Q: What does PBEsol + Boltzmann transport with a constant mean free path give for hexagonal ZrLa3Sb5 [P6_3/mcm] (r2SCAN structure) (remark: the same calculation in r2SCAN missed its lab check; without dispersion, so weakly bound layers or chains may lie too far apart; may not be converged; so anisotropic that a polycrystal's value can lie far from the mean)?
A: The apparent carrier concentration from the magnitude of the mean Hall coefficient at 295 K is 1.31 ×10²² cm⁻³ and the Hall mobility at 295 K divided by the mean free path in nm is 1.38 cm²/Vs.

Task: estimate the ωB97M-V//ωB97X-D3(BJ) result for gaseous Zr(NEt2)4 (name: tetrakis(diethylamido)zirconium) (remark: not checked against measurements; more diffuse functions might bind the anion more; the ion is at best metastable).
Answer: EA (adiabatic) -0.28 eV and vertical electron detachment energy of the anion 0.05 eV

Task: estimate the ωB97M-V//ωB97X-D3(BJ) result for the electron-induced heterolytic cleavage CBr3I → CBr2I⁺ + Br⁻ in the gas phase (remark: not checked against measurements).
Answer: thermochemical threshold E_th(0 K) 6.65 eV

Task: estimate the r²SCAN+rVV10 result for the etch step (*O)3Si(SH) + H2O(g) → (*O)2Si(OH)(SH) + *OH (H2O breaking the Si-O back bond) on α-cristobalite SiO2(101) at a single-silanol coverage of 4.9 groups/nm² (1.63 nm² cell) (remark: charges from the smooth valence density).
Answer: atoms-in-molecules charge on the reacting silicon atom in the transition structure 3.12 e and atoms-in-molecules charge on the reacting hydrogen atom in the transition structure 0.68 e

Q: What does DFT (r2SCAN) give for a Ga atom (neighbours O at 1.84, 1.85 and 1.85 Å; H at 1.61 Å; nearest metal Ga at 3.02 Å; 1.61 Å from the defect) at an O vacancy holding two H (charge 0; as two H on metals; the missing O was bonded to 2 In and 1 Ga; nearest metals Ga at 1.9 Å, In at 2.1 Å, In at 2.2 Å, Ga at 3.6 Å and In at 3.7 Å) in amorphous In-Ga oxide (In:Ga = 1:1) (remark: such values missed their lab check; a learned potential made the glass)?
A: The ⁷¹Ga quadrupole coupling constant (C_Q) is 12.5 MHz and the electric field gradient asymmetry parameter is 0.46.

Q: What does PBEsol + defect scattering theory give for W on Cu's site in Cu [Fm-3m]?
A: The Δρ_0/c in the dilute limit is 17.7 μΩ cm per at.%.

Task: estimate the HSE06 on r²SCAN geometries result for amorphous InGaZnO4 of low density (5.53 g/cm³) (defect-free) (remark: such values missed their lab check; a learned potential made the glass).
Answer: average magnitude of the ¹⁷O quadrupole coupling constant C_Q (mean of 8 melt-quenched structures) 4.04 MHz, mean absolute C_Q(¹⁷O), min. of 8 quenched samples 3.88 MHz, maximum over 8 quenched structures of the average absolute quadrupolar coupling C_Q for ¹⁷O 4.18 MHz, scatter (1σ) of the mean size of the quadrupole coupling C_Q of ¹⁷O (over 8 quenched samples) 0.13 MHz, mean size of the quadrupole coupling C_Q of ⁶⁷Zn (mean over 8 quenched samples) 24.4 MHz and mean size of the quadrupole coupling C_Q of ⁶⁷Zn (lowest of 8 quenched samples) 21.9 MHz

Task: estimate the DFT (r2SCAN) result for the interface between two L1_2-Al3Sc(111) slabs with 3.5 interfacial N atoms per nm² (listed from the bottom up, close-packed rows parallel, the two leads twinned) (remark: an idealized interface).
Answer: Bader charge per area on the N (positive = electron loss) -9.0 e/nm²